Calculated properties

one Sb atom on suspended single-layer 1H-WSe<sub>2</sub> with a vacancy cluster of one W plus three nearest-neighbour Se atoms, cut from the top face, where it lands from above, in a periodic sheet of 77 atoms; r2SCAN+rVV10; highest filled level relative to the vacuum (on the atom's side): -4.97 eV; lowest empty level relative to the vacuum (on the atom's side): -4.58 eV
one Nb atom on free-standing monolayer 1T-HfSe2 with one Se vacancy in the upper face, where it lands from above, in a periodic sheet of 47 atoms; HSE06+rVV10 on r2SCAN+rVV10 geometries; highest filled level relative to the vacuum (on the atom's side): -5.34 eV; lowest empty level relative to the vacuum (on the atom's side): -4.53 eV
one Ir atom on free-standing monolayer 1T-ZrS2 with one S vacancy in the upper face, where it lands from above, in a periodic sheet of 47 atoms; HSE06+rVV10 on r2SCAN+rVV10 geometries; highest filled level relative to the vacuum (on the atom's side): -6.93 eV; lowest empty level relative to the vacuum (on the atom's side): -5.27 eV
lone nickel atom on a free-standing one-layer 1H-MoS<sub>2</sub> membrane with one missing S atom in the top face, where it lands from above, in a periodic sheet of 80 atoms; HSE06+rVV10 on r2SCAN+rVV10 geometries; highest filled level relative to the vacuum (on the atom's side): -6.28 eV; lowest empty level relative to the vacuum (on the atom's side): -4.47 eV
one Ru atom on free-standing monolayer 1H-MoS2 with a vacancy of one Mo and all its six S neighbours, where it lands, in a periodic sheet of 74 atoms; HSE06+rVV10 on r2SCAN+rVV10 geometries; highest filled level relative to the vacuum (on the atom's side): -6.04 eV; lowest empty level relative to the vacuum (on the atom's side): -5.52 eV
one Cs atom on free-standing monolayer h-BN with a four-atom hole (one N and its three neighbours), where it lands, in a periodic sheet of 68 atoms; HSE06+rVV10 on r2SCAN+rVV10 geometries; highest filled level relative to the vacuum (on the atom's side): -5.49 eV; lowest empty level relative to the vacuum (on the atom's side): -4.30 eV
one Mo atom on free-standing pristine monolayer 1T-SnS2, where it lands, in a periodic sheet of 48 atoms; HSE06+rVV10 on r2SCAN+rVV10 geometries (remark: the spin state depends on the k-mesh); highest filled level relative to the vacuum (on the atom's side): -5.41 eV; lowest empty level relative to the vacuum (on the atom's side): -4.91 eV
one Cs atom on defect-free freestanding single-layer 1H-WSe<sub>2</sub>, where it lands, in a periodic sheet of 81 atoms; r2SCAN+rVV10 (remark: the spin state depends on the k-mesh); highest filled level relative to the vacuum (on the atom's side): -2.55 eV; lowest empty level relative to the vacuum (on the atom's side): -2.49 eV
lone gold atom on a free-standing one-layer 1H-MoS<sub>2</sub> membrane with a small pore of two neighbouring missing S columns, where it lands, in a periodic sheet of 77 atoms; r2SCAN+rVV10; highest filled level relative to the vacuum (on the atom's side): -5.51 eV; lowest empty level relative to the vacuum (on the atom's side): -4.99 eV
one Ru atom on free-standing monolayer h-BN with a single B vacancy, where it lands, in a periodic sheet of 71 atoms; HSE06+rVV10 on r2SCAN+rVV10 geometries; highest filled level relative to the vacuum (on the atom's side): -5.24 eV; lowest empty level relative to the vacuum (on the atom's side): -3.02 eV
single Hf atom on free-standing ML 1T-PtS<sub>2</sub> with a top-bottom S vacancy pair at the shortest possible separation, where it lands, in a periodic sheet of 46 atoms; HSE06+rVV10 on r2SCAN+rVV10 geometries; highest filled level relative to the vacuum (on the atom's side): -6.01 eV; lowest empty level relative to the vacuum (on the atom's side): -5.10 eV
one Ta atom on defect-free freestanding single-layer 1H-MoSe<sub>2</sub>, where it lands, in a periodic sheet of 81 atoms; HSE06+rVV10 on r2SCAN+rVV10 geometries; highest filled level relative to the vacuum (on the atom's side): -4.69 eV; lowest empty level relative to the vacuum (on the atom's side): -3.74 eV
free-standing pristine monolayer 1H-MoSe2; HSE06+rVV10 on r2SCAN+rVV10 geometries; highest filled level relative to the vacuum: -5.81 eV; lowest empty level relative to the vacuum: -3.87 eV
free-standing monolayer 1H-WSe2 with one W vacancy, in a periodic sheet of 80 atoms; HSE06+rVV10 on r2SCAN+rVV10 geometries; highest filled level relative to the vacuum (upper face): -5.41 eV; lowest empty level relative to the vacuum (upper face): -4.64 eV
one Cr atom on free-standing monolayer h-BN with a six-atom hole (one ring) whose 6 rim atoms each carry one H, where it lands, in a periodic sheet of 72 atoms; r2SCAN+rVV10; highest filled level relative to the vacuum (on the atom's side): -4.08 eV; lowest empty level relative to the vacuum (on the atom's side): -1.82 eV
one Cd atom on free-standing pristine monolayer 1H-WS2, where it lands, in a periodic sheet of 81 atoms; HSE06+rVV10 on r2SCAN+rVV10 geometries; highest filled level relative to the vacuum (on the atom's side): -5.71 eV; lowest empty level relative to the vacuum (on the atom's side): -3.83 eV
one Sn atom on substrate-free monolayer 1H-WSe<sub>2</sub> with one vacant W site, where it lands from above, in a periodic sheet of 80 atoms; HSE06+rVV10 on r2SCAN+rVV10 geometries; highest filled level relative to the vacuum (on the atom's side): -5.10 eV; lowest empty level relative to the vacuum (on the atom's side): -4.34 eV
one Na atom on suspended single-layer 1H-WS<sub>2</sub> with two vertically aligned S vacancies, one per face, where it lands, in a periodic sheet of 79 atoms; r2SCAN+rVV10; highest filled level relative to the vacuum (on the atom's side): -4.44 eV; lowest empty level relative to the vacuum (on the atom's side): -3.97 eV
one Zn atom on defect-free freestanding single-layer 1H-WS<sub>2</sub>, where it lands, in a periodic sheet of 81 atoms; r2SCAN+rVV10; highest filled level relative to the vacuum (on the atom's side): -5.81 eV; lowest empty level relative to the vacuum (on the atom's side): -4.00 eV
one Ni atom on defect-free freestanding single-layer 1H-WS<sub>2</sub>, where it lands, in a periodic sheet of 81 atoms; r2SCAN+rVV10; highest filled level relative to the vacuum (on the atom's side): -5.57 eV; lowest empty level relative to the vacuum (on the atom's side): -3.83 eV
Al adatom on free-standing O-doped 1H-MoSe<sub>2</sub> monolayer (one upper-face Se replaced by O), where it lands from above, in a periodic sheet of 81 atoms; HSE06+rVV10 on r2SCAN+rVV10 geometries; highest filled level relative to the vacuum (on the atom's side): -4.40 eV; lowest empty level relative to the vacuum (on the atom's side): -3.91 eV
free-standing h-BN monolayer with one hexagonal ring removed and its 6 rim atoms each terminated with one H, plus one Fe adatom, where it lands, in a periodic sheet of 72 atoms; HSE06+rVV10 on r2SCAN+rVV10 geometries; highest filled level relative to the vacuum (on the atom's side): -4.19 eV; lowest empty level relative to the vacuum (on the atom's side): -2.00 eV
single Ag atom on a freestanding h-BN sheet, one layer thick, with one N atom removed, where it lands from above, in a periodic sheet of 71 atoms; r2SCAN+rVV10; highest filled level relative to the vacuum (on the atom's side): -4.53 eV; lowest empty level relative to the vacuum (on the atom's side): -2.20 eV
isolated Zn atom on defective free-standing ML 1T-HfS<sub>2</sub> (one V_S, upper S sublayer), where it lands from above, in a periodic sheet of 47 atoms; HSE06+rVV10 on r2SCAN+rVV10 geometries; highest filled level relative to the vacuum (on the atom's side): -4.91 eV; lowest empty level relative to the vacuum (on the atom's side): -4.62 eV